## O₄Y₂Zn [Fd-3m, cubic]
MACE-MPA-0 (machine-learned potential) results
shear modulus (Hill average): 58.78 GPa
Young's modulus (Hill average): 152.8 GPa
elastic constant C11: 196.8 GPa
elastic constant C12: 92.20 GPa
elastic constant C44: 63.55 GPa
Poisson's ratio (Hill average): 0.300

## SrGdO4 [Cm]
HSE06 hybrid DFT results
shear modulus (Hill average): 23.99 GPa
Young's modulus (Hill average): 64.96 GPa
largest spin moment on one atom: 6.899 μB
Poisson's ratio (Hill average): 0.354
longitudinal speed of sound in a polycrystal: 4.415 km/s
transverse speed of sound in a polycrystal: 2.099 km/s

## ordered Hg₀.₂Zn₀.₈S₀.₂Te₀.₈ [R3m, rhombohedral]
DFT (PBEsol) results
shear modulus (Hill average): 20.83 GPa
Young's modulus (Hill average): 54.95 GPa
elastic constant C11: 79.65 GPa
elastic constant C12: 35.28 GPa
elastic constant C13: 32.42 GPa
elastic constant C33: 96.41 GPa

## AlAs₃In₅Sb₃ [P3m1, trigonal]
PET-MAD-S 1.6 (machine-learned potential) results
shear modulus (Hill average): 22.75 GPa
Young's modulus (Hill average): 59.22 GPa
elastic constant C11: 84.05 GPa
elastic constant C12: 33.74 GPa
elastic constant C13: 29.55 GPa
elastic constant C33: 93.55 GPa

## Hg3Zn2Te5 [Imm2]
DFT (PBEsol) results
shear modulus (Hill average): 17.39 GPa
Young's modulus (Hill average): 46.19 GPa
Poisson's ratio (Hill average): 0.328
longitudinal speed of sound in a polycrystal: 3.077 km/s
transverse speed of sound in a polycrystal: 1.555 km/s
elastic Debye temperature: 164.1 K

## Li2CuNi5 [I4/mmm]
PET-OMat-S (machine-learned potential) results
shear modulus (Hill average): 52.53 GPa
Young's modulus (Hill average): 138.9 GPa
highest zone-centre vibration of the computed cell: 470.0 cm⁻¹
energy of mixing from LiCu3 and LiNi3 in the Pm-3m structure: 12.23 meV/atom
Poisson's ratio (Hill average): 0.322
longitudinal speed of sound in a polycrystal: 5.316 km/s

## ClH₂I₃La₂ [P3m1, trigonal]
PET-OMat-S+D3(BJ) (machine-learned potential) results
shear modulus (Hill average): 16.92 GPa
Young's modulus (Hill average): 41.81 GPa
elastic constant C11: 76.84 GPa
elastic constant C12: 20.59 GPa
elastic constant C13: 7.67 GPa
elastic constant C33: 34.30 GPa

## RhRuTa₂ [P4/mmm, tetragonal]
PET-OMat-S (machine-learned potential) results
shear modulus (Hill average): 61.23 GPa
Young's modulus (Hill average): 169.0 GPa
elastic constant C11: 335.6 GPa
elastic constant C12: 172.9 GPa
elastic constant C13: 182.2 GPa
elastic constant C33: 372.9 GPa

## AgHg₂InSe₃Te [Cm, monoclinic]
DFT (PBEsol) results
shear modulus (Hill average): 14.13 GPa
Young's modulus (Hill average): 38.70 GPa
highest zone-centre vibration of the computed cell: 196.1 cm⁻¹
energy of mixing from AgHg2InSe4 and AgHg2InTe4 in the I-42m structure: 5.655 meV/atom
Poisson's ratio (Hill average): 0.370
longitudinal speed of sound in a polycrystal: 3.130 km/s

## As₂In₃P [I-4m2, tetragonal]
DFT-LDA results
shear modulus (Hill average): 29.50 GPa
Young's modulus (Hill average): 76.53 GPa
elastic constant C11: 108.5 GPa
elastic constant C12: 30.46 GPa
elastic constant C13: 49.98 GPa
elastic constant C33: 88.50 GPa

## Cd₂CuMgSe₄ [I-42m, tetragonal]
MACE-MPA-0 (machine-learned potential) results
shear modulus (Hill average): 13.99 GPa
Young's modulus (Hill average): 37.70 GPa
elastic constant C11: 49.98 GPa
elastic constant C12: 34.97 GPa
elastic constant C13: 36.52 GPa
elastic constant C33: 54.13 GPa

## MgZn4S4Se [R3m]
PET-OMAD-S (machine-learned potential) results
shear modulus (Hill average): 27.88 GPa
Young's modulus (Hill average): 73.57 GPa
elastic constant C11: 108.3 GPa
elastic constant C12: 51.95 GPa
elastic constant C13: 40.36 GPa
elastic constant C33: 129.6 GPa

## H₂SeSr₂ [P-3m1, trigonal]
MACE-MPA-0 (machine-learned potential) results
shear modulus (Hill average): 30.60 GPa
Young's modulus (Hill average): 74.21 GPa
elastic constant C11: 78.52 GPa
elastic constant C12: 21.79 GPa
elastic constant C13: 25.96 GPa
elastic constant C33: 83.03 GPa

## AsBa₂LuO₆ [Fm-3m, cubic]
DFT (PBEsol) results
shear modulus (Hill average): 95.91 GPa
Young's modulus (Hill average): 238.6 GPa
Poisson's ratio (Hill average): 0.244
longitudinal speed of sound in a polycrystal: 6.042 km/s
transverse speed of sound in a polycrystal: 3.516 km/s

## AlAuCu₂ [Pmmm, orthorhombic]
PET-MAD-S 1.6 (machine-learned potential) results
shear modulus (Hill average): 29.06 GPa
Young's modulus (Hill average): 80.94 GPa
Poisson's ratio (Hill average): 0.393
longitudinal speed of sound in a polycrystal: 3.934 km/s
transverse speed of sound in a polycrystal: 1.655 km/s
elastic Debye temperature: 232.7 K

## Ba₂FeO₆Sb [Fm-3m, cubic]
HSE06 hybrid DFT results
remark: not the ground state
shear modulus (Hill average): 91.10 GPa
Young's modulus (Hill average): 229.3 GPa
elastic constant C11: 243.7 GPa
elastic constant C12: 115.8 GPa
elastic constant C44: 115.5 GPa
largest spin moment on one atom: 4.201 μB